Calculated properties

At the rev-vdW-DF2 level, CH3OH adsorbed on Mo(110) precovered with 3.6 PF3 per nm² (1.12 nm² cell) shows a nearest surface Mo distance from adsorbate O of 2.17 angstrom, a C–H bond distance in the adsorbate of 1.10 angstrom, a C–O bond distance in the adsorbate of 1.45 angstrom and an O–H bond distance in the adsorbate of 0.98 angstrom.